At the transition-state theory on ωB97M-V//r²SCAN+rVV10 level, the reaction O-[C3H9Si]* + Hf(OiPr)4 → O-Hf(OiPr)3* + [C3H9Si]OiPr (Hf(OiPr)4 = tetraisopropoxohafnium) at a full inhibitor layer of (dimethylamino)trimethylsilane (bound by SiMe3(NMe2) + H* → SiC3H9* + C2H7N; 2.5 per nm²) on amorphous HfO<sub>2</sub> with 6.7 OH/nm² (1.19 nm² surface unit cell, gas-phase pressure of 10 Pa) (remark: not checked against measurements; crowded by its periodic images; one patch of a glass that a learned potential made; with estimated vibrations) shows a log10 of the net rate per site in s⁻¹, ignoring competing reactions (150 °C) of -7.1, a log10 of the net rate per site in s⁻¹, ignoring competing reactions (250 °C) of -7.2 and a log10 of the net rate per site in s⁻¹, ignoring competing reactions (350 °C) of -7.3.
According to transition-state theory on rev-vdW-DF2//r²SCAN+rVV10, the reaction HfCl4 → HfCl3* + Cl* at a full inhibitor layer of butylsilane (bound by SiH3(nBu) → SiC4H11* + ½ H2; 4.7 per nm²), less one molecule per cell, on bare W(110) surface (1.48 nm² surface unit cell, gas-phase pressure of 10 Pa) (remark: not checked against measurements; from a constrained structure, not a true saddle; other bonds change too; the reference layer relaxed to a lower form; the top may be a constrained point on the way into the layer; with estimated vibrations) has a log10 of the net rate per site in s⁻¹, ignoring competing reactions (150 °C) of -3.3, a log10 of the net rate per site in s⁻¹, ignoring competing reactions (250 °C) of -2.8 and a log10 of the net rate per site in s⁻¹, ignoring competing reactions (350 °C) of -2.4.
At the transition-state theory on HSE06-D3(BJ)//r²SCAN+rVV10 level, the reaction O-H* + Ru(EtCp)2 → O-Ru(EtCp)* + EtCpH (Ru(EtCp)2 = bis(ethylcyclopentadienyl)ruthenium) at a full inhibitor layer of (dimethylamino)dimethyl(3,3,3-trifluoropropyl)silane (bound by SiMe2(C2H4CF3)(NMe2) + H* → SiC5H10F3* + C2H7N; 2.1 per nm²), less one molecule per cell, on amorphous SiO<sub>2</sub> with 4.1 OH/nm² (1.45 nm² surface unit cell, gas-phase pressure of 10 Pa) (remark: not checked against measurements; from a constrained structure, not a true saddle; one patch of a glass that a learned potential made; the slab has a lower form; with estimated vibrations) shows a log10 of the net rate per site in s⁻¹, ignoring competing reactions (150 °C) of -23.4, a log10 of the net rate per site in s⁻¹, ignoring competing reactions (250 °C) of -19.6 and a log10 of the net rate per site in s⁻¹, ignoring competing reactions (350 °C) of -16.9.
At the transition-state theory on r²SCAN+rVV10 level, the reaction Ru(tmm)(CO)3 → Ru(CO)3* + tmm* (Ru(tmm)(CO)3 = tricarbonyl(trimethylenemethane)ruthenium) at a full inhibitor layer of aniline (bound by aniline → C6H6N* + ½ H2; 3.7 per nm²) on bare Cu(110) surface (1.08 nm² surface unit cell, gas-phase pressure of 10 Pa) (remark: not checked against measurements; a surface atom is drawn up, over an unknown barrier; from a constrained structure, not a true saddle; the final products' energy is unknown; with estimated vibrations) shows a log10 of the net rate per site in s⁻¹, ignoring competing reactions (150 °C) of -47.5, a log10 of the net rate per site in s⁻¹, ignoring competing reactions (250 °C) of -38.7 and a log10 of the net rate per site in s⁻¹, ignoring competing reactions (350 °C) of -32.6.
At the transition-state theory on rev-vdW-DF2//r²SCAN+rVV10 level, the reaction [C4H9S]* + TiI4 → I* + [C4H9S]TiI3* at a full inhibitor layer of butanethiol (bound by BuSH → C4H9S* + ½ H2; 5.6 per nm²), less one molecule per cell, on clean TiN(100) (1.78 nm² surface unit cell, gas-phase pressure of 10 Pa) (remark: not checked against measurements; from a constrained structure, not a true saddle; in the adsorbed product the ligand only bridges to the surface; other bonds change too; the product can fall back, so it assumes a further step that takes 1 s; the reference layer relaxed to a lower form; the top is only an upper limit; the top may be a constrained point on the way into the layer; the top of the way in, as none of the reaction's own was located; with estimated vibrations) shows a log10 of the net rate per site in s⁻¹, ignoring competing reactions (250 °C) of -25.2, a log10 of the net rate per site in s⁻¹, ignoring competing reactions (400 °C) of -22.7 and a log10 of the net rate per site in s⁻¹, ignoring competing reactions (550 °C) of -21.0.
According to transition-state theory on r²SCAN+rVV10, the reaction Ru(EtCp)2 → C14H17Ru* + H* (by C-H scission, on the surface's metal atoms; Ru(EtCp)2 = bis(ethylcyclopentadienyl)ruthenium) at a full inhibitor layer of butanethiol (bound by BuSH → C4H9S* + ½ H2; 5.7 per nm²), less one molecule per cell, on O-precovered Ru(0001) (θ = 0.25 ML, hcp hollows, 2×2 structure) (1.76 nm² surface unit cell, gas-phase pressure of 10 Pa) (remark: not checked against measurements; an unconfirmed saddle; assumes that the H is carried off; the reference layer relaxed to a lower form; with estimated vibrations) has a log10 of the net rate per site in s⁻¹, ignoring competing reactions (150 °C) of -11.4, a log10 of the net rate per site in s⁻¹, ignoring competing reactions (250 °C) of -9.4 and a log10 of the net rate per site in s⁻¹, ignoring competing reactions (350 °C) of -8.0.